Computed values

ScNbO4 (space group Cmmm), -1.5% uniaxial strain along [010]
functional: DFT (PBE)
volume: 12.0 Å³/atom

Hg2PF (space group R3m)
functional: PBE+D3(BJ)
volume: 23.9 Å³/atom

La2ScAlO6 (space group R-3)
functional: MACE-MPA-0 (machine-learned potential)
volume: 12.2 Å³/atom

HgZnTe2 (space group R3m)
functional: DFT (PBE)
volume: 33.1 Å³/atom

CdZn5O6 (space group Cm), -1.5% biaxial strain in the (010) plane
functional: CHGNet 0.3.0+D3(BJ) (machine-learned potential)
volume: 12.7 Å³/atom

V6GeSi (space group Pm-3), +2.4% uniaxial strain along [001]
functional: SevenNet-l3i5 (machine-learned potential)
volume: 13.4 Å³/atom

PbGeC2 (space group P-4m2), +2% uniaxial strain along [110]
functional: DFT (PBEsol)
volume: 14.9 Å³/atom

Ge2Si (space group P3m1)
functional: DFT (PBEsol)
volume: 22.5 Å³/atom